{"formula": "elementary step CF3CHO* → CF3CO* + H* on N-covered Ir(111) with 3.9 preadsorbed N atoms per nm²", "case": "1.03 nm² cell", "xc": "r2SCAN+rVV10//rev-vdW-DF2", "remark": "the same calculation in rev-vdW-DF2 missed its lab check on clean surfaces' barriers; the clean surface's value is doubtful", "ΔΔE_TS (covered − clean, each vs. gas phase) [eV]": 0.29}